Calculated properties

Crystal, Space group, System, Functional, Remark, Surface energy [J/m2]
NpPd2Si2 (100) surface, No. 139, 6.0 Å thin film, rVV10, not the ground state; doubtful: it includes the strain energy of another functional's geometry, 1.66